Computed values

a-InGaZnO4 (low density, 4.75 g/cc), Zn atom (bonded to 4 O at 1.94 to 2.03 Å), defect-free, quenched sample 4 | LAK on r2SCAN geometries (remark: such values missed their lab check; a learned potential made the glass) | quadrupole coupling C_Q of ⁶⁷Zn: 43.7 MHz